Simulation summary

We ran HSE06 hybrid DFT on hexagonal CdCo3Ge2 [P6/mmm] and found that its near-Fermi-level density of states (DOS, window half-width ≈ 0.2 eV) is 0.258 states/eV per atom and its maximum site-projected spin moment is 1.702 μB.
When delta-AuSn [P63/mmc] (+1.2% biaxial strain in the (0001) plane) is calculated with PBEsol+SOC, the near-Fermi-level density of states (DOS, window half-width ≈ 0.2 eV) is 0.344 states/eV per atom and the average Fermi velocity is 11.00 10⁵ m/s.
When trigonal TiNi2Al3 [P-3m1] is calculated with r2SCAN meta-GGA, the near-Fermi-level density of states (DOS, window half-width ≈ 0.2 eV) is 0.509 states/eV per atom, the directionally averaged bare plasma frequency is 4.449 eV, the Drude plasma frequency for light polarized in the basal plane is 4.079 eV, the bare c-axis plasma frequency ω_p,c is 5.109 eV, the orientation-averaged ρλ product is 11.81 10⁻¹⁶ Ω m² and the in-plane ρλ product is 13.87 10⁻¹⁶ Ω m².
When tetragonal TiW3 [P4/mmm] is calculated with HISS, the near-Fermi-level density of states (DOS, window half-width ≈ 0.2 eV) is 0.596 states/eV per atom and the average Fermi velocity is 6.291 10⁵ m/s.
When NbPt2 [Fd-3m] is calculated with optB86b-vdW, the near-Fermi-level density of states (DOS, window half-width ≈ 0.2 eV) is 1.173 states/eV per atom.
When CaLa2Te3 [P-3m1] (+3.6% shear strain between [0001] and [1-100]) is calculated with DFT (PBEsol), the near-Fermi-level density of states (DOS, window half-width ≈ 0.2 eV) is 0.489 states/eV per atom, the E_strain is 5.959 meV atom⁻¹ and the σ_shear is 1.666 GPa.
When orthorhombic Ir2PdLi3 [Cmmm] is calculated with HSE06 hybrid DFT, the near-Fermi-level density of states (DOS, window half-width ≈ 0.2 eV) is 0.559 states/eV per atom.
We ran r2SCAN meta-GGA on orthorhombic V3Ag [Cmmm] (on the lattice of V3Zn) and found that its near-Fermi-level density of states (DOS, window half-width ≈ 0.2 eV) is 0.867 states/eV per atom, its average Fermi velocity is 3.295 10⁵ m/s, its directionally averaged bare plasma frequency is 5.232 eV and its orientation-averaged ρλ product is 8.112 10⁻¹⁶ Ω m².
We ran DFT (PBEsol) on hexagonal PtGeSi [P-62m] and found that its near-Fermi-level density of states (DOS, window half-width ≈ 0.2 eV) is 0.342 states/eV per atom, its Voigt–Reuss–Hill shear modulus is 20.64 GPa, its Young's modulus (Voigt–Reuss–Hill average) is 58.53 GPa, its elastic stiffness coefficient c11 is 196.4 GPa, its elastic stiffness coefficient c12 is 134.7 GPa and its elastic stiffness coefficient c13 is 96.67 GPa.
We ran rev-vdW-DF2 on tetragonal VGe2 [I4/mmm] and found that its near-Fermi-level density of states (DOS, window half-width ≈ 0.2 eV) is 0.447 states/eV per atom and its average Fermi velocity is 4.693 10⁵ m/s.
We ran r2SCAN meta-GGA on rhombohedral Ga5N2P2Sb [R3m] (remark: doubtful) and found that its near-Fermi-level density of states (DOS, window half-width ≈ 0.2 eV) is 0.160 states/eV per atom.
When trigonal Fe2Co3Ge [P-3m1] (-3% uniaxial strain along [0001]) is calculated with DFT (PBEsol), the near-Fermi-level density of states (DOS, window half-width ≈ 0.2 eV) is 0.864 states/eV per atom, the spin polarization near the Fermi level is -53.57 %, the maximum site-projected spin moment is 2.733 μB, the E_strain is 11.13 meV atom⁻¹ and the σ (uniaxial, tension positive) is -10.73 GPa.